Ga<sub>2</sub>Te<sub>2</sub>ClBr (No. 2) (P-1 configuration, 100% heteroatomic pairs) was studied in r2SCAN+D3(BJ), where its relative energy E<sub>rel</sub> (reference: Cm ordering) equals -0.393 meV/atom.
Within DFT-HSE06, Ag2CdSiS3Te (Pc) is found to have a relative energy E<sub>rel</sub> (reference: Cm ordering) of -8.493 meV/atom.
Li2HgSiSe3Te (P1) (P1 order with 67% unlike pairs) was studied in MACE-MPA-0 (machine-learned potential), where its relative energy E<sub>rel</sub> (reference: Cm ordering) equals -7.751 meV/atom.
Within DFT-r2SCAN, Na2BaSrB2O6 (C2/m) (C2/m order with 40% unlike pairs) is found to have a relative energy E<sub>rel</sub> (reference: Cm ordering) of -0.505 meV/atom.
Within MS2, Al2SSeTe (P1) (P1 order with 62% unlike pairs) (remark: doubtful: it includes the strain energy of another functional's geometry) is found to have a relative energy E<sub>rel</sub> (reference: Cm ordering) of -12.40 meV/atom.
Within TM, LiCu<sub>2</sub>TaSeS<sub>3</sub> (No. 5) (remark: doubtful: it includes the strain energy of another functional's geometry) is found to have a relative energy E<sub>rel</sub> (reference: Cm ordering) of 0.546 meV/atom.
Ni<sub>2</sub>Pd<sub>2</sub>Au<sub>3</sub>In<sub>2</sub> (No. 2) (P-1 configuration, 57% heteroatomic pairs) was studied in vdW-DF (remark: doubtful: it includes the strain energy of another functional's geometry), where its relative energy E<sub>rel</sub> (reference: Cm ordering) equals -4.895 meV/atom.
MoW3Rh8 (P-1) was studied in BEEF-vdW (remark: doubtful: it includes the strain energy of another functional's geometry), where its relative energy E<sub>rel</sub> (reference: Cm ordering) equals 0.022 meV/atom.
AgCd<sub>2</sub>AlSe<sub>4</sub> (No. 1) (P1 configuration, 58% heteroatomic pairs) was studied in AM05 (remark: doubtful: it includes the strain energy of another functional's geometry), where its relative energy E<sub>rel</sub> (reference: Cm ordering) equals -7.598 meV/atom.
Within DFT-HSE06, NbMoWPt<sub>2</sub>Si<sub>6</sub> (No. 1) (P1 configuration, 100% heteroatomic pairs) (remark: doubtful: it includes the strain energy of another functional's geometry) is found to have a relative energy E<sub>rel</sub> (reference: Cm ordering) of 0.058 meV/atom.
Within DFT-PBEsol, Cd2Zn2Hg2S3Se3 (P1) (P1 order with 56% unlike pairs) is found to have a relative energy E<sub>rel</sub> (reference: Cm ordering) of -0.180 meV/atom.
Within DFT (LDA), In<sub>2</sub>AlGa<sub>3</sub>Se<sub>6</sub> (No. 2) (P-1 configuration, 40% heteroatomic pairs) (remark: doubtful: it includes the strain energy of another functional's geometry) is found to have a relative energy E<sub>rel</sub> (reference: Cm ordering) of 0.592 meV/atom.
Within PET-OMat-S (machine-learned potential), Cu2ZnGeS3Te (Cm) (P1 order with 50% unlike pairs) is found to have a relative energy E<sub>rel</sub> (reference: Cm ordering) of -0.880 meV/atom.
Within DFT-r2SCAN, MgZnS2 (P1) (P1 order) is found to have a relative energy E<sub>rel</sub> (reference: Cm ordering) of 2.280 meV/atom.
Within PET-OMat-S (machine-learned potential), InGaAl2N3P (Imm2) is found to have a relative energy E<sub>rel</sub> (reference: Cm ordering) of 6.001 meV/atom.
Within DFT-HSE06, Ba<sub>2</sub>Sr<sub>2</sub>SnS<sub>5</sub> (No. 1) (P1 configuration, 50% heteroatomic pairs) (remark: doubtful: it includes the strain energy of another functional's geometry) is found to have a relative energy E<sub>rel</sub> (reference: Cm ordering) of -13.91 meV/atom.
Within DFT-PBEsol, Ru<sub>2</sub>PdNiSiGe<sub>3</sub> (No. 6) (remark: doubtful: a label or description may not fit the structure that was computed) is found to have a relative energy E<sub>rel</sub> (reference: Cm ordering) of -0.246 meV/atom.
Within SOGGA11, Co<sub>2</sub>NiIr<sub>2</sub>Al<sub>5</sub> (No. 1) (P1 atomic arrangement) (remark: doubtful: it includes the strain energy of another functional's geometry) is found to have a relative energy E<sub>rel</sub> (reference: Cm ordering) of 2.614 meV/atom.
Within PET-OMAD-S (machine-learned potential), HfZrS<sub>2</sub>Se<sub>2</sub> (No. 1) (remark: doubtful: it includes the strain energy of another functional's geometry) is found to have a relative energy E<sub>rel</sub> (reference: Cm ordering) of -0.037 meV/atom.
TaV3B4 (Pm) was studied in DFT (LDA) (remark: doubtful: it includes the strain energy of another functional's geometry), where its relative energy E<sub>rel</sub> (reference: Cm ordering) equals -3.273 meV/atom.
Sn<sub>2</sub>GeTeSe<sub>3</sub> (No. 1) (P1 configuration, 46% heteroatomic pairs) was studied in rVV10 (remark: doubtful: it includes the strain energy of another functional's geometry), where its relative energy E<sub>rel</sub> (reference: Cm ordering) equals 1.692 meV/atom.
MgHgSe<sub>2</sub> (No. 9) was studied in DFT-HSE06, where its relative energy E<sub>rel</sub> (reference: Cm ordering) equals 0.131 meV/atom.
Within PET-MAD-S 1.6 (machine-learned potential), SrLa2Al2Ge4 (P-1) (C2/m order) is found to have a relative energy E<sub>rel</sub> (reference: Cm ordering) of -12.39 meV/atom.
In<sub>3</sub>AlAs<sub>4</sub> (No. 6) (P1 configuration, 42% heteroatomic pairs) was studied in SCAN (remark: doubtful: it includes the strain energy of another functional's geometry), where its relative energy E<sub>rel</sub> (reference: Cm ordering) equals -3.141 meV/atom.
InAl<sub>4</sub>AsPSb<sub>3</sub> (No. 1) (P1 configuration, 60% heteroatomic pairs) was studied in MS1, where its relative energy E<sub>rel</sub> (reference: Cm ordering) equals 0.518 meV/atom.
Within DFT-HSE06, Cu<sub>3</sub>AsSeS<sub>3</sub> (No. 39) (remark: doubtful: it includes the strain energy of another functional's geometry) is found to have a relative energy E<sub>rel</sub> (reference: Cm ordering) of 0.789 meV/atom.
Within DFT-HSE06, Co<sub>2</sub>PdPtNi<sub>5</sub> (No. 2) (P-1 configuration, 100% heteroatomic pairs) (remark: doubtful: it includes the strain energy of another functional's geometry) is found to have a relative energy E<sub>rel</sub> (reference: Cm ordering) of -5.564 meV/atom.
SrLaO<sub>4</sub> (No. 12) (C2/m configuration, 54% heteroatomic pairs) was studied in N12 (remark: doubtful: it includes the strain energy of another functional's geometry), where its relative energy E<sub>rel</sub> (reference: Cm ordering) equals -10.93 meV/atom.
Within DFT-HSE06, Cu<sub>2</sub>HgPbS<sub>3</sub>Se (No. 1) (P1 configuration, 67% heteroatomic pairs) (remark: doubtful: it includes the strain energy of another functional's geometry) is found to have a relative energy E<sub>rel</sub> (reference: Cm ordering) of 6.428 meV/atom.